At the MACE-MPA-0 (machine-learned potential) level, Cs2TlVSe4 in I-42m shows an elastic constant C11 of 27.07 GPa, an elastic constant C12 of 6.25 GPa, an elastic constant C13 of 3.39 GPa, an elastic constant C33 of 36.21 GPa and an elastic constant C44 of -11.44 GPa. According to EAM (force field), TiCuAl4 in I4/mmm has an elastic constant C11 of 50.15 GPa, an elastic constant C12 of 65.62 GPa, an elastic constant C13 of 68.83 GPa, an elastic constant C33 of 134.3 GPa and an elastic constant C44 of 23.74 GPa. At the rev-vdW-DF2 level, NaTlS in P4/nmm (remark: doubtful: the cell is unstable against strain in DFT) shows an elastic constant C11 of 44.25 GPa, an elastic constant C12 of 15.52 GPa, an elastic constant C13 of 21.70 GPa, an elastic constant C33 of 50.68 GPa and an elastic constant C44 of -7.17 GPa. According to DFT (PBEsol), MoSnS4 in I-4 (remark: doubtful: the cell is unstable against strain in DFT) has an elastic constant C11 of 16.21 GPa, an elastic constant C12 of 8.10 GPa, an elastic constant C13 of 11.69 GPa, an elastic constant C33 of 26.98 GPa and an elastic constant C44 of -22.11 GPa.